Calculated properties

At the r²SCAN level, ScMgPd (space group P-62m) shows a free-carrier plasma energy without interband screening of 3.30 eV, a minimum unscreened plasma energy over polarizations of 2.67 eV, a lowest-energy plasmon of 10.45 eV, a plasmonic quality factor −ε1/ε2 at 633 nm of 0.82, a solar energy absorption of an opaque layer of 35 % and a daylight transmittance of a 10 nm film of 37 %.